{"compound": "CsBa2Pd2Si15", "space_group": "I-4", "method": "r2SCAN, with independent particles", "extinction coefficient k of the film at 365 nm": 2.73, "index of refraction of the film at 365 nm": 3.69}
{"compound": "Rb3AsTe3", "space_group": "C2/c", "system": "temperature: 300", "method": "r2SCAN+rVV10", "largest principal value of the r2SCAN BTE lattice thermal conductivity tensor at room temperature [W/(m K)]": 0.34, "isotope-pure κ_ph at room temperature, averaged over directions (BTE, r2SCAN) [W/(m K)]": 0.29, "four-phonon scattering fraction for heat-carrying modes at room temperature from the Boltzmann transport equation with r2SCAN [%]": 13.0, "phonon mean free path at 50% cumulative lattice thermal conductivity at room temperature (BTE, r2SCAN) [nm]": 6.9, "r2SCAN-BTE κ_l ∥ a at room temperature [W/(m K)]": 0.30, "r2SCAN lattice thermal conductivity κ_L in the b direction at room temperature from the phonon Boltzmann equation [W/(m K)]": 0.25}
{"compound": "Na15Sc2Se3", "space_group": "R-3m", "method": "r²SCAN", "ΔE_f [eV/atom]": -0.54}
{"compound": "Ag3Au3Ge10P12", "space_group": "C2", "method": "AMSET without the carriers' screening of phonons (r2SCAN's bands fitted to HSE06's, with spin-orbit coupling)", "AMSET-calculated electron mobility μ_e at 900 K [cm²/(V s)]": 205, "AMSET-calculated power factor (PF) at 900 K, maximised over electron concentration [μW/(cm K²)]": 63.7, "AMSET thermopower at n = 10¹⁹ cm⁻³ and T = 900 K [μV K⁻¹]": -366, "maximum n-type thermoelectric figure of merit at 900 K for an assumed κ_L": 2.47, "second-best-axis μ_n at 900 K computed with AMSET [cm²/(V s)]": 207, "intrinsic electron–polar-phonon scattering rate at 900 K [per ps]": 26.1}
{"compound": "Y2NiRh", "space_group": "Fm-3m", "system": "(331) surface, no spin", "method": "r²SCAN", "work function [eV]": 3.15}
{"compound": "Na2Cd3SnO6", "space_group": "P3112", "method": "r²SCAN", "ΔE_f [eV/atom]": -1.56}
{"compound": "Tl2HgS2", "space_group": "P-1", "method": "r²SCAN", "theoretical smallest valence-to-conduction band separation at the same k-point [eV]": 1.33}
{"compound": "Re2IrB6", "space_group": "Pmmn", "method": "r²SCAN", "volume per atom [Å³ per atom]": 9.2}